DFT results

- BiIn2LaTe3S in No. 6: r2SCAN+SOC (remark: doubtful: the cell and its end members may not have kept one structure) energy of mixing ΔE_mix (reference states: LaIn2BiTe4 and LaIn2BiS4, both in space group P2/m) 18.23 meV atom⁻¹